Formula; System; Method; Remark; Quadrupole coupling C_Q of ¹¹⁵In [MHz]
low-density non-crystalline InGaZnO₄ (mass density 4.75 g/cm³); "In atom (bonded to 5 O and 1 H; to 6 O without the defect; 2.20 Å from the defect) at interstitial H (charge -1; as H on metal; nearest metals Zn at 1.7 Å, In at 2.2 Å, In at 2.2 Å, Ga at 2.9 Å and In at 3.3 Å)"; LAK on r²SCAN geometries; "such values missed their lab check, which had only other elements; a learned potential made the glass; usually not the lowest form at this charge; includes a lasting rearrangement of the glass"; -227